First-principles data

With HISS, we obtain for an O dangling bond (backed by two Al) with F in place of the O near the interface of amorphous Al2O3 on monolayer WSe2 (1.3 Å into the a-Al$_2$O$_3$ from interface 1) (remark: one site in one model; shallow levels aren't counted) a stable charge across the gap of monolayer WSe2 of 0.00 e.